When F migration by the interstitial mechanism in Hf (space group P63/mmc) (in the fastest direction, nearly isotropic, under 1 bar each of HF and H2, as if the solution stayed dilute and no compound formed) is calculated with r²SCAN+rVV10 + harmonic transition-state theory on rescaled r²SCAN geometries and vibrations (remark: not checked against measurements; beyond the dilute limit, so only a formal value), the log10 P (permeability in atoms/m/s, T = 100 °C) is 14.1, the log10 P (permeability in atoms/m/s, T = 400 °C) is 15.8 and the log10 P (permeability in atoms/m/s, T = 800 °C) is 16.6.